{"formula": "bare Ru(0001) as against amorphous SiO2 with 4.1 × 10¹⁴ OH/cm²", "case": "initial uptake of tricarbonyl(trimethylenemethane)ruthenium with no inhibitor, 10 Pa precursor partial pressure", "xc": "transition-state theory on optB88-vdW//r2SCAN+rVV10 (no better than guessing on published processes)", "remark": "r2SCAN+rVV10 missed its lab check on sticking probabilities; first steps on ideal surfaces, not a film's selectivity; one patch of a glass that a learned potential made; the reference surface relaxed to a lower form; the slab has a lower form; this approach missed its lab check on selectivity; uptake on Ru(0001) may be too high", "log10 of the uptake selectivity for Ru(0001) over SiO2 (ratio of rates) at 150 °C": 4.6}